{"compound": "AgInAt4", "space_group": "I-4", "system": "(001) biaxial strain, ε = +0.8%", "method": "DFT (r2SCAN)", "lowest zone-center optical phonon frequency (negative if imaginary) [1/cm]": 20.73, "⟨ε∞⟩": 4.921, "direction-averaged n(0)": 2.218}
{"compound": "GaAl3As4", "space_group": "P-43m", "method": "DFT (r2SCAN)", "volume [Å³/atom]": 22.9}
{"compound": "Ga5Al2SbAs6", "space_group": "R3m", "method": "HISS+SOC", "volume [Å³/atom]": 23.3}
{"compound": "ZrCo2Si2", "space_group": "I4/mmm", "method": "PBEsol+DMFT", "theoretical band gap [eV]": 0.00}
{"compound": "LaNi2P2", "space_group": "I4/mmm", "system": "at a pressure of 2.5 GPa", "method": "SCAN", "electronic DOS in a window of about ±0.2 eV centered on the Fermi energy [states/eV per atom]": 0.355}
{"compound": "Hf4CuZnN2", "space_group": "P-6m2", "method": "r2SCAN+SOC", "remark": "doubtful: it includes the strain energy of another functional's geometry", "E_form [eV per atom]": -0.97}
{"compound": "BaCaZnBi2", "space_group": "Cmc21", "system": "+1% biaxial strain in the (001) plane", "method": "hybrid DFT (HSE06)", "theoretical band gap [eV]": 0.40}
{"compound": "YLuNb2O8", "space_group": "I-4", "method": "DFT (PBEsol)", "remark": "doubtful", "electron band mass [m_0]": 2.16}
{"compound": "FeN4 (iron tetranitride)", "space_group": "P-1", "method": "DFT (r2SCAN)", "lattice parameter a [Å]": 2.959, "length of lattice vector b [Å]": 3.747, "c-axis lattice parameter [Å]": 3.765, "density ρ [g/cm³]": 4.991, "mean NN distance [Å]": 1.448, "minimum first-shell distance around N [Å]": 1.314}
{"compound": "CsTlIn2I4", "space_group": "P2/m", "system": "+1% strain applied along the [010] axis", "method": "hybrid DFT (HSE06)", "theoretical Eg^dir [eV]": 2.752}
{"compound": "MgScPtZn", "space_group": "F-43m", "method": "hybrid DFT (HSE06)", "K0 [GPa]": 101}
{"compound": "AgCuAl", "space_group": "Ama2", "method": "DFT (r2SCAN)", "electronic DOS in a window of about ±0.2 eV centered on the Fermi energy [states/eV per atom]": 0.247, "unscreened plasma energy averaged over polarisation directions [eV]": 7.307, "mean ρ0 × λ over crystal directions [10⁻¹⁶ Ω m²]": 10.37}